Simulation summary

GaN (gallium mononitride), Mn-S pair (Mn_{Ga}–S_{N}), charge 0, spin 5/2, about Cs symmetry, nucleus: Mn with 3 N at 2.02 to 2.03 Å and 1 S at 2.33 Å, part of the defect and with the most spin; DD-PBE0 on HSE06 geometries (remark: not checked against measurements); CQ(⁵⁵Mn): 70.0 MHz